## Si: the Si(001) surface with 3 Ge and 2 H added, and 1 Si removed, structure 73ae13
PBEsol results
energy from the start: 0.51 eV